compound	system	theory	remark	net Ir growth per cycle at 100 °C [atoms/nm²]
deposition of iridium on Ir(111) by thermal ALD cycles of Ir(CF3COCHCOCF3)(CO)₂/O₂/CH₃OH	doses: 10 Pa for 2 s then 100 Pa for 10 s then 100 Pa for 10 s, with 5 s purges, hfac: hexafluoroacetylacetonate	a mean-field microkinetic model on rev-vdW-DF2 (worse than guessing on published processes)	this model missed its lab check; the model has no sink for the precursor's carbon, so any that stays limits growth; no growth of Ir, with solid C favoured; that may be false, as this functional puts deposition too far uphill	0.00